Simulation summary

r2SCAN with semicore states predicts that a Zn atom (bonded to 4 O at 1.88 to 2.10 Å) (the lower in coupling of 2 such) in amorphous GaZnO_x (Ga/Zn = 1/5) (non-defective cell, melt-quench realization 5) (remark: such values missed their lab check; a learned potential made the glass) has a ⁶⁷Zn quadrupole coupling constant (C_Q) of -33.6 MHz.